SnSiGe2S4Se4 [Pm]
functional: r²SCAN
remark: doubtful: it includes the strain energy of another functional's geometry
energy of mixing from SnGeS2Se2 and SiGeS2Se2 in the P21/m structure: 16.20 meV/atom